At the HSE06 with spin-orbit coupling level, InAl3P4 (space group P-43m) shows a HSE06+SOC band gap of 2.35 eV, an energy separation between the VBM and the split-off band in HSE06 of 0.103 eV, a valence-band-edge spin splitting calculated with HSE06 of 0.000 meV, a CBM spin splitting (HSE06) of 0.000 meV, a coefficient of the k-linear term in the conduction-band-edge spin splitting calculated with HSE06 of 0.00 eV Å and a Rashba contribution to the spin texture at the conduction band edge (HSE06) of 0.00 %.

According to DFT-PBEsol, the (201) surface plane of HfN₅Zr₅ (space group C2/m, no. 12) has a surface formation energy of 2.11 J/m^2.

At the DFT-r2SCAN level, the (001) surface plane of AlCo₂Tb₂ (space group Immm, no. 71) shows a work function of 2.34 eV.

According to DFT-r2SCAN, the (001) surface of Hf4ZrC5 (space group I4/m) has an E_ads of NH₃ (r2SCAN) of -0.88 eV.

At the DFT-HSE06 level, Ba24Sn7O36(CO4) (space group I-4m2) shows a magnetic moment of 0.00 μ_B/atom.

At the DFT-r2SCAN level, In₂Se₂Te (space group I4₁md, no. 109) shows a magnetic moment of 0.00 μ_B/atom.

According to DFT-HSE06, double perovskite strontium copper tellurate has a calculated smallest direct gap of 3.68 eV.

According to DFT-r2SCAN, ScSrTe₄Y (space group P2/m, no. 10) has a shear modulus G of 22 GPa and an elastic modulus (E) of 55 GPa.

At the DFT-r2SCAN level, C₄Nb₃Ti (space group Cmmm, no. 65) shows a shear modulus G of 213 GPa and an elastic modulus (E) of 517 GPa.

According to r2SCAN+rVV10, AuIn₅Se₈ (space group Cmm2, no. 35) (non-spin-polarized) has a volume per atom of 28.0 Å^3/atom.

At the r2SCAN+U level, CaMo₂O₄ (space group I4₁/amd, no. 141) shows an E_form of -2.36 eV atom⁻¹.

At the DFT-r2SCAN level, Nb2CoGa3 (space group P63/mmc) shows a maximum local moment m_max of 1.26 μB, a spontaneous magnetization of 0.00 T, an unsigned degree of spin polarisation at E_F of 0.00 % and an E(lowest non-FM order) − E(FM) of -18 meV per magnetic atom.

At the r2SCANh level, cation-ordered orthorhombic zinc titanium nitride shows a magnetic moment of 0.00 μ_B/atom.

According to r2SCAN+U, the (011̄2̄) surface plane of Cr₈InO₄₈Te₈Y₇ (space group P1̄, no. 2) (remark: may be polar) has a surface formation energy of 1.33 J/m^2.

At the r2SCAN+rVV10 level, P₂SbSe₆Tl (space group P2₁, no. 4) shows an E_form of -0.26 eV atom⁻¹.

At the r2SCAN+rVV10 level, TeZr₃ (space group I4̄, no. 82) shows a ρ of 7.32 g/cm3, an energy above the lowest-energy combination of other phases of -21 meV per atom, an atomization energy per atom of 5.71 eV atom⁻¹ and a density of states at the Fermi level of 0.70 per eV per atom.

According to DFT-r2SCAN, D0a MoNi₃ (remark: 37% if the elements aren't told apart) has a fraction of the Wulff shape covered by the predominant {hkl} family of 26 %.

According to DFT-r2SCAN, interstitial F in Zr5N2 (space group C2/c) has an E_b of one added F atom of 4.04 eV, a relaxation volume of one F interstitial of 2.1 Å^3 and a net spin moment change of the simulation cell after inserting one fluorine atom of 0.00 μB.

At the DFT-r2SCAN level, the (121̄) surface plane of Bi₁₅O₂₄Y (space group P1, no. 1) shows a surface formation energy of 0.27 J/m^2.

According to r2SCAN+D4, the (011) surface plane of AgBi₃ (space group Imm2, no. 44) has a surface formation energy of 0.41 J/m^2.

According to DFT-r2SCAN, the (021) surface plane of GeSnY (space group Cmcm, no. 63) has a surface formation energy of 0.90 J/m^2.

According to DFT-HSE06, Mo₂O₁₁PbSe₂ (space group P1̄, no. 2) has an E_form of -1.39 eV atom⁻¹.

At the DFT-HSE06 level, tetraphosphorus hexasulfide (P₄S₆) (space group P2₁/m, no. 11) shows a calculated smallest direct gap of 3.00 eV.

According to DFT-r2SCAN, Ba3ZrIr2O9 (space group P63/mmc) has a magnetic moment of 0.00 μ_B/atom.

According to DFT-r2SCAN, the (101̄) surface plane of Se₂SnY₃ (space group C2/c, no. 15) has a work function of 3.29 eV.

According to DFT-r2SCAN, SiW (space group P4/nmm, no. 129) has an E_form of -0.23 eV atom⁻¹.

According to r2SCAN+rVV10, the (112) surface of La3Ni4Ga7 (space group C2/m) (no spin) has a work function of 3.64 eV.

At the DFT-r2SCAN level, C₂CrSc (space group P6₃/mmc, no. 194) shows a magnetic moment of 0.00 μ_B/atom.

At the DFT-r2SCAN level, the (111) surface plane of AuPd (space group I4₁/amd, no. 141) shows a surface formation energy of 1.42 J/m^2.

According to DFT-r2SCAN, La2Cu5Ga3 (space group P4mm) has a calculated band-gap energy of 0.00 eV.

At the DFT-r2SCAN level, the (105) surface plane of As₂O₂Sr₂Zn₃ (space group I4/mmm, no. 139) shows a surface formation energy of 0.71 J/m^2.

According to DFT-r2SCAN, O₃₂Pd₂₃PtSr₈ (space group I4̄m2, no. 119) has a shear modulus G of 71 GPa and an elastic modulus (E) of 186 GPa.